Ca/Mo co-doped orthorhombic Pbcn HfO2 with 3.12% Ca and 3.12% Mo on the cation sites (zero pressure, one Hf30CaMoO64 SQS) was studied in r2SCAN+rVV10, where its average volume per cation equals 36.50 Å^3.
Within r2SCAN+rVV10, the polar Pca2₁ phase of Hf0.5Zr0.5O2 with 12.5 cat.% Y and compensating vacancies on 3.12% of O sites (polar-phase (001) in-plane lattice, ε∥ = -2%, this phase in its lowest-energy epitaxial orientation, single quasirandom Hf14Zr14Y4O62 supercell) is found to have an average volume per cation of 33.94 Å^3 and an average biaxial film stress σf (compressive negative) of -2.8 GPa.
the noncentrosymmetric orthorhombic Pca2₁ polymorph of ZrO2 (film orientation (011), biaxial strain +2%, switching mode uniform, path via Pbcm with O through the cation planes) was studied in r2SCAN+rVV10, where its average volume per cation in the transition-state structure equals 33.70 Å^3 and its computed Eg (at the transition state) equals 4.45 eV.
Within r2SCAN+rVV10, tin-doped ZrO2 in the polar Pca2_1 phase, Sn on 6.25% of cation sites ((001) film with εxx = εyy = 0% in the film plane, one Zr30Sn2O64 SQS supercell, homogeneous reversal, former spacer layers carrying the polarization afterwards and former polar layers acting as spacers) is found to have an average volume per cation in the transition-state structure of 33.99 Å^3 and a computed Eg (at the transition state) of 4.48 eV.
cation-codoped polar orthorhombic HfO2 containing Ba (3.12% of cation sites) and Ta (6.25% of cation sites) (no applied stress, Hf29Ta2BaO64 quasirandom supercell (one configuration), homogeneous reversal via polar-spacer layer interchange) was studied in r2SCAN+rVV10, where its average volume per cation in the transition-state structure equals 35.44 Å^3 and its computed Eg (at the transition state) equals 4.41 eV.
Within r2SCAN+rVV10, the polar Pca2₁ phase of Hf0.25Zr0.75O2 with 12.5 cat.% Ga and compensating vacancies on 3.12% of O sites (zero pressure, one Zr21Hf7Ga4O62 SQS) (remark: the polar phase is strongly distorted) is found to have an average volume per cation of 33.50 Å^3 and an average polar distortion amplitude per anion, measured from the fluorite positions of 0.189 Å.
ZrO2 in the tetragonal P42/nmc phase with 6.25% strontium and 12.5% tantalum substitution on the cation sublattice (zero pressure, one Zr26Ta4Sr2O64 SQS) was studied in r2SCAN+rVV10 (remark: the tetragonal cell is distorted, and is tetragonal only on average; the atoms moved further after the cell was relaxed, which leaves some stress), where its average volume per cation equals 34.55 Å^3.
Within r2SCAN+rVV10, the tetragonal (P42/nmc) phase of HfO2 doped with Nd on 6.25% of cation sites, with 1.56% of the O sites vacant for charge compensation (polar-phase (001) in-plane lattice, ε∥ = 0%, this phase in its lowest-energy epitaxial orientation, single quasirandom Hf30Nd2O63 supercell) (remark: the tetragonal cell is distorted, and is tetragonal only on average) is found to have an average volume per cation of 33.81 Å^3 and an average biaxial film stress σf (compressive negative) of 2.0 GPa.
wurtzite GaN co-doped with Ca (25% of cation sites) and Nb (12.5% of cation sites) (zero external stress, single Ga30Ca12Nb6N48 SQS cell, lowest-lying free (unconstrained) switching path found, 48-f.u. cell) was studied in r2SCAN+rVV10, where its average volume per cation in the transition-state structure equals 26.77 Å^3, its axial ratio c/a of the saddle-point configuration equals 1.637 and its computed Eg (at the transition state) equals 1.48 eV.
Within r2SCAN+rVV10, the polar Pca2₁ phase of Hf0.5Zr0.5O2 with 6.25 cat.% Sr and compensating vacancies on 3.12% of O sites ((111) film with εxx = εyy = 0% in the film plane, one Hf15Zr15Sr2O62 SQS supercell, homogeneous reversal, former spacer layers carrying the polarization afterwards and former polar layers acting as spacers) is found to have an average volume per cation in the transition-state structure of 34.09 Å^3 and a computed Eg (at the transition state) of 4.21 eV.
Within r2SCAN+rVV10, wurtzite AlN co-doped with Ca (8.33% of cation sites) and Zr (8.33% of cation sites) ((0001) film, -1% biaxial strain, Al40Ca4Zr4N48 SQS cell, homogeneous polarization switching via the h-BN-like structure) is found to have an average volume per cation in the transition-state structure of 20.20 Å^3, an axial ratio c/a of the saddle-point configuration of 1.458 and a computed Eg (at the transition state) of 2.01 eV.
layered hexagonal (held flat) GaN with Zn on 4.17% of the cation sites and Ge on 4.17% of the cation sites (stress-free, one quasi-random Ga44Zn2Ge2N48 cell) was studied in r2SCAN+rVV10, where its average volume per cation equals 22.21 Å^3 and its axial ratio equals 1.427.
Within r2SCAN+rVV10, Al:ZrO2 (polar Pca2_1, 12.5% cation substitution, adjacent cation planes ⊥ a filled in sequence, compensating vacancies on 3.12% of O sites) (no applied stress, Zr28Al4O62 supercell, polarity inversion in 32 f.u. via the lowest-energy unconstrained route found) (remark: the polar phase is strongly distorted) is found to have an average volume per cation in the transition-state structure of 33.37 Å^3 and a computed Eg (at the transition state) of 3.81 eV.
Within r2SCAN+rVV10, polar orthorhombic (Pca21) Hf0.5Zr0.5O2 with Sr on 3.12% of the cation sites and compensating vacancies on 1.56% of the O sites ((001) film at -2% biaxial strain, one quasi-random Zr16Hf15SrO63 cell, uniform polarization reversal through the tetragonal structure) is found to have an average volume per cation in the transition-state structure of 32.86 Å^3 and a computed Eg (at the transition state) of 4.29 eV.
Zn-Ti codoped zincblende Al0.67Sc0.33N with 2.08% and 2.08% of the cations replaced, respectively (zero pressure, one Al30Sc16TiZnN48 SQS) was studied in r2SCAN+rVV10, where its average volume per cation equals 23.39 Å^3.